1. C on O's site with added H near the interface of amorphous SiO2 on amorphous InGaZnO4 (model 2), 1.9 Å into the amorphous InGaZnO4 from interface 1: HISS (remark: one site in one model; the glass itself may hold the carrier; the passivant doesn't stay bonded at the defect; includes a wider rearrangement of the stack; an unsure charge correction; its depth differs with its charge; the same calculation in HSE06 missed its lab check) +7/-1 trap level above the valence band edge of amorphous InGaZnO$_4$ 3.40 eV